DFT results

[rev-vdW-DF2] TiZrSnS6 in R-3, R-3 configuration, 0% heteroatomic pairs: formation energy per atom = -1.2 eV per atom
[PET-MAD-S 1.6 (machine-learned potential)] Ba3Ag2Sb4 in C2/m: mean atomic volume = 33 Å^3/atom